Ba2AgGe (space group Pmmn) by PBE => cell volume per atom 35 Å³/atom
gallium-doped germanium grown at 700 °C with a dopant concentration of 10^19.45 cm⁻³ by VASP (PBEsol with hybrid band edges) (remark: in holes, at the solubility limit) => log10 of the doping limit per cubic centimeter 20.49